Computed values

Within B2GP-PLYP-D3(BJ)//ωB97X-D3(BJ), gaseous Os(OH)3 (name: trihydroxoosmium) is found to have an electronic energy of the quartet relative to the doublet of 0.48 eV.
Within ωB97M-V//ωB97X-D3(BJ), gaseous TiF(OH)⁻ (doublet, anion of: fluoro(hydroxo)titanium) is found to have an electronic energy of the quartet relative to the doublet of 0.48 eV.
Within PBE0-D3(BJ)//ωB97X-D3(BJ), gaseous Ti(OtBu) (name: (tert-butoxo)titanium) (remark: a ground state's spin is unsure) is found to have an electronic energy of the quartet relative to the doublet of -0.17 eV.
Within B2GP-PLYP-D3(BJ)//ωB97X-D3(BJ), gaseous PtO2⁺ (doublet, cation of: platinum dioxide) is found to have an electronic energy of the quartet relative to the doublet of 0.10 eV.